Computed values

formula & system & theory & remark & result \\
\hline
interstitial H2 in low-density a-InGaZnO4 (5.24 g/cm³) & mean over sites beside voids & HSE06 (relaxed in HSE06) + transition-state theory with r2SCAN prefactors & a learned potential made the glass; not checked against measurements & log10 k for the minimum-barrier hop of H2 to a new site (k in s⁻¹), q = 0, at 100 °C -2.0; log10 k for the minimum-barrier hop of H2 to a new site (k in s⁻¹), q = 0, at 250 °C 1.8; log10 k for the minimum-barrier hop of H2 to a new site (k in s⁻¹), q = 0, at 400 °C 4.0 \\
amorphous indium gallium oxide with an atomic In:Ga ratio of 3:1 & Ga atom (bonded to 4 O; 2.86 Å from the defect) at an O vacancy holding one H (charge +1; as H on metal; the missing O was bonded to 3 In and 1 Ga; nearest metals In at 2.0 Å, In at 2.2 Å, In at 2.3 Å, Ga at 2.9 Å and In at 3.7 Å) & HSE06 on r2SCAN geometries & such values missed their lab check; a learned potential made the glass & ⁷¹Ga quadrupole coupling constant (C_Q) 13.6 MHz \\
bimolecular abstraction CuCl + SiCl3 → Cu + SiCl4 in the gas phase & - & transition-state theory with Eckart tunneling on ωB97M-V//ωB97X-D3(BJ) & not checked against measurements; in ωB97M-V at 300 °C it's limited by collisions, so only an upper bound; overstated, as the saddle lies below the reactants & log10 of the per-collision reaction probability at 100 °C in the high-pressure limit 0.0; log10 of the per-collision reaction probability at 200 °C in the high-pressure limit 0.0; log10 of the per-collision reaction probability at 300 °C in the high-pressure limit -0.1; log10 of the per-collision reaction probability at 400 °C in the high-pressure limit -0.3 \\
5-layer stack of WSe2 in AbA BcB CaC AcA BaB stacking & sites lettered from the bottom, anions in capitals & rev-vdW-DF2 & not checked against measurements & a (fixed at the monolayer value) 3.299 Å; areal binding energy per interlayer interface 22.64 meV/Å^2; electrostatic potential of the top vacuum region relative to the bottom one -53.3 mV; 2D sheet polarization normal to the plane (positive toward the top) -0.472 pC/m \\
a-SiO2 with an OH site density of 4.1 sites/nm² & H2 adsorbed on a full inhibitor layer of (dimethylamino)trimethylsilane (bound by SiMe3(NMe2) + H* → SiC3H9* + C2H7N; 2.8 per nm²), 1.45 nm² cell & r2SCAN+rVV10 & one patch of a glass that a learned potential made; the slab has a lower form & minimum adsorbate–surface H–H distance 2.66 Å; q_Bader of the adsorbed molecule 0.00 e \\
gas-phase dissociative ionization e⁻ + NiCl2(thf) → NiCl2 + THF⁺ + 2 e⁻ & thf: tetrahydrofuran & ωB97M-V//ωB97X-D3(BJ) & not checked against measurements & 0 K thermochemical limit for the reaction 10.28 eV \\
gaseous Mo(iPrCp)2H2⁺ & doublet, cation of: dihydridobis(isopropylcyclopentadienyl)molybdenum & ωB97X-D3(BJ) & - & E_ZPE 9.762 eV \\
loss of one H atom from adsorbed CNH2 to the surface, forming CNH* and H*, on Al-terminated CuAl2(001) (θ phase) & - & optB88-vdW//rev-vdW-DF2 & the same calculation in rev-vdW-DF2 missed its lab check & activation energy from the adsorbed reactant 1.20 eV \\
gaseous SeOCl⁻ & triplet, anion of: chlorooxoselenium & ωB97X-D3(BJ) & a ground state's spin is unsure & E_ZPE 0.074 eV \\
stack of α-In2Se3-type Ga2Se3 (fourfold side up), α-In2Se3-type Ga2Se3 (fourfold side up) and α-In2Se3-type Ga2Se3 (fourfold side down) (bottom to top) in AcBbA BaCcB CaAbC stacking & sites lettered from the bottom, anions in capitals & r2SCAN+rVV10 & not checked against measurements; rough, as the gap is nearly or fully closed & E_v relative to the top-surface vacuum level (maximum at k = 0.32 × ΓM from Γ) -5.223 eV; layer 1 character of the valence-band maximum (bottom layer = 1) 100 %; layer 2 character of the valence-band maximum (bottom layer = 1) 0.00 %; layer 3 character of the valence-band maximum (bottom layer = 1) 0.00 %; zone-center conduction-band minimum (CBM) measured from the upper-surface vacuum level -5.111 eV; CBM weight on layer 1 from the bottom 3 % \\
substitutional indium (In_Hf) near the interface in an amorphous HfO2-on-InGaZn4O7 stack, both layers amorphous & 5.8 Å into the amorphous HfO2 from interface 1, at a site bonded to 7 O & TASK & one site in one model; shallow levels aren't counted & stable charge q between the valence and conduction band edges of a-InGaZn4O7 -1 e \\
bare α-Al2O3(0001) & ordered monolayer of the thiol C12H10S (R-SH → RS* + H*, R = biphenyl-4-yl, H* on a surface anion), 2.56 molecules per nm², 1 per cell & r2SCAN+rVV10 on rev-vdW-DF2 geometries & this kind of calculation missed its lab check; such changes were mostly too negative & work function change upon coating (vacuum level shift, no band bending) -0.53 eV \\
a-HfO2 with an OH site density of 6.7 sites/nm² & reaction O-H* + Hf(NMe2)4 → O-Hf(NMe2)3* + HNMe2 (Hf(NMe2)4 = tetrakis(dimethylamido)hafnium) at a full inhibitor layer of (diethylamino)trimethylsilane (bound by SiMe3(NEt2) + H* → SiC3H9* + C4H11N; 2.5 per nm²), less one molecule per cell,, 1.19 nm² cell & ωB97M-V//r2SCAN+rVV10 & not checked against measurements; includes a rearrangement of the surface; one patch of a glass that a learned potential made & ΔE_rxn (separated reactants → separated products) -1.67 eV \\
PO adspecies on the Si termination of C54 TiSi2(111) & - & r2SCAN+rVV10//rev-vdW-DF2 & the same calculation in rev-vdW-DF2 missed its lab check & reaction energy to form it from the gases H2O, PH3 and H2 -0.84 eV \\
Zr at the (10-12)[1-210] symmetric tilt grain boundary in hcp Ru & one solute atom per 0.69 nm² & r2SCAN & not checked against measurements & solute segregation energy at the as-cleaved fracture surface, no redistribution to more stable sites, relative to a substitutional site in bulk Ru (negative means attraction to the surface) -1.23 eV \\
m-ZrO2(-111) hydroxylated with 4.5 bridging OH nm⁻² & tetrakis(dimethylamido)hafnium adsorbed on a full inhibitor layer of butanal (bound by butanal + H* → C4H9O*; 3.0 per nm²), less one molecule per cell,, 1.33 nm² cell & transition-state theory on ωB97M-V//r2SCAN+rVV10 & not checked against measurements; with estimated vibrations & Arrhenius E_des for intact molecular desorption at 250 °C 2.41 eV; log10 of the rate constant for non-dissociative desorption in s⁻¹ at 150 °C -3.6; log10 of the rate constant for non-dissociative desorption in s⁻¹ at 250 °C 1.9; log10 of the rate constant for non-dissociative desorption in s⁻¹ at 350 °C 5.6 \\
a shorted capacitor of polar (Pca21) ZrO2 (001) between Pt(111) electrodes & 8 cation planes thick, fcc Pt strained to fit the film, abrupt single-domain model, polarization counted from cubic fluorite & r2SCAN+rVV10 & not checked against measurements; the electrode is strained by up to 5.3%; an electrode reconstructed & internal electric field along the film normal (positive along the polarization) 0.5 MV/cm \\
amorphous oxide with a metal composition of In:Ga:Zn = 1:2:1 & O atom (bonded to 1 In, 1 Ga and 1 Zn; 2.52 Å from the defect) at an O vacancy holding one H (charge +1; as H on metal; the missing O was bonded to 1 In and 2 Ga; nearest metals Ga at 1.9 Å, In at 2.0 Å, Ga at 2.9 Å, In at 3.1 Å and Zn at 3.3 Å) & HSE06 on r2SCAN geometries & such values missed their lab check; a learned potential made the glass; includes a lasting rearrangement of the glass & NQCC C_Q for ¹⁷O 6.09 MHz \\
missing O atom with 2 H atoms added, near the boundary of amorphous Al2O3 on amorphous InGa3Zn2O8 & 0.3 Å into the amorphous InGa3Zn2O8 from interface 1 & r2SCAN & one site in one model; one charge is only metastable; the same calculation in HSE06 missed its lab check & (+2/+1) charge transition level above the VBM of amorphous InGa3Zn2O8 4.08 eV \\
clean Cu(111) & Si atom (bonded to H and 3 N) of intact adsorbed SiH(NMe2)3, coverage 1.14 per nm² & PBEsol ΔSCF on r2SCAN+rVV10 geometries & not checked against measurements & core-level Si 2p3/2 binding-energy shift (relative to Si bonded to H and 3 N in gaseous SiH(NMe2)3, after adding the adsorbate-free surface's work function) -0.13 eV \\
gaseous BF2Cl & name: chlorodifluoroborane & r2SCAN-D4//ωB97X-D3(BJ) & this method's mean absolute error is over its lab check's limit & vertical ionization potential 12.65 eV \\
(30-32) twin grain boundary in WC-structure TaN & - & RPBE & not checked against measurements; a lower structure may exist; the cut leaves faces that lie above the crystal's plain ones & work of separation (W_sep) 3.70 J/m² \\
adsorbed Mo atom on Si-terminated tetragonal MoSi2(112) in the presence of preadsorbed F (12.1 atoms nm⁻²) & 1.24 nm² cell & rev-vdW-DF2 & the surface itself rearranges; an adsorbed atom has sunk below the surface; may include a further rebuilding of the surface & d_min(Mo_ads-Mo_surf) 2.45 Å; shortest interfacial Mo–Si bond, adsorbate Mo to surface Si 2.51 Å \\
phosphosilicate glass (P/Si molar ratio 0.125, simulated as Si32P4O74) & one H2O molecule, at one cell's bottleneck, in a ring of 6 Si, 1 P and 7 O atoms, centred 2.32 Å from the nearest atom of the undisturbed glass, closest contact H to O 2.05 Å, at the transition state & r2SCAN+rVV10 & the glass is a bond-switching model; one of the path's saddles is unconfirmed, so the barrier may be too low & 7th highest harmonic frequency of the guest (host atoms fixed) 250 cm-1; 8th highest harmonic frequency of the guest (host atoms fixed) 210 cm-1 \\